First-principles data

compound  space group  system  method  remark  energy of substitution [eV]
Ge3Si3N8  P-6  Sb substituting for Si, 1 in 6  LDA  doubtful: it includes the strain energy of another functional's geometry  6.23
rock-salt ZrN  Fm-3m  C-for-N substitution, 1 of 16 replaced  PET-MAD-S 1.6 (machine-learned potential)  -  1.38